Simulation summary

hexagonal KZnBe₃F₉ in P6̄c2, #188
functional: r2SCAN meta-GGA
calculated density: 2.79 g/cm3
energy above the convex hull of competing phases: -13 meV atom⁻¹
E_coh: 4.82 eV per atom

orthorhombic BiSbO₂S in Cmcm, #63
functional: r2SCAN meta-GGA
calculated density: 7.71 g/cm3
energy above the convex hull of competing phases: 51 meV atom⁻¹
E_coh: 3.72 eV per atom

BaAuGe in Imm2
functional: r2SCAN meta-GGA
calculated density: 8.20 g/cm3
energy above the convex hull of competing phases: 39 meV atom⁻¹
E_coh: 3.83 eV per atom
DOS at the Fermi level: 0.16 per eV per atom

rhombohedral ScWC₂ in R3̄m, #166
functional: r2SCAN meta-GGA
calculated density: 9.46 g/cm3
energy above the convex hull of competing phases: -18 meV atom⁻¹
E_coh: 7.28 eV per atom
DOS at the Fermi level: 0.40 per eV per atom

tetragonal CaPd₂Si₂ in I4/mmm, #139
functional: r2SCAN meta-GGA
calculated density: 5.90 g/cm3
energy above the convex hull of competing phases: -47 meV atom⁻¹
E_coh: 4.74 eV per atom
DOS at the Fermi level: 0.51 per eV per atom

orthorhombic LiCaHg in Pnma, #62
functional: r2SCAN meta-GGA
calculated density: 5.50 g/cm3
energy above the convex hull of competing phases: 6 meV atom⁻¹
E_coh: 1.80 eV per atom
DOS at the Fermi level: 0.56 per eV per atom

tetragonal Y₃Mg₃RuCl in P4/nmm, #129
functional: r2SCAN+rVV10
calculated density: 4.13 g/cm3
energy above the convex hull of competing phases: 67 meV atom⁻¹
E_coh: 3.88 eV per atom
DOS at the Fermi level: 0.42 per eV per atom

orthorhombic NaLiAl in Imma, #74
functional: r2SCAN meta-GGA
calculated density: 1.43 g/cm3
E_coh: 2.08 eV per atom
DOS at the Fermi level: 0.36 per eV per atom

tetragonal BeSiSb₂ in P4̄m2, #115
functional: r2SCAN meta-GGA
calculated density: 4.75 g/cm3
energy above the convex hull of competing phases: 42 meV atom⁻¹
E_coh: 3.35 eV per atom

K2ZrWO6 in Fm-3m
functional: r2SCAN meta-GGA
calculated density: 5.70 g/cm3
energy above the convex hull of competing phases: 18 meV atom⁻¹
E_coh: 6.01 eV per atom

hexagonal Li₂CuAs in P6₃/mmc, #194
functional: r2SCAN meta-GGA
calculated density: 4.28 g/cm3
energy above the convex hull of competing phases: -15 meV atom⁻¹
E_coh: 3.07 eV per atom
DOS at the Fermi level: 0.08 per eV per atom

fluorite-type MgF₂
functional: r2SCAN meta-GGA
calculated density: 3.47 g/cm3
energy above the convex hull of competing phases: 155 meV atom⁻¹
E_coh: 4.84 eV per atom
observed: MgF2 (P42/mnm): density = 3.18 g/cm³ (Irtran-1), cohesive energy = 336.82 kcal/mol (single crystal, atomization enthalpy at 298.15 K)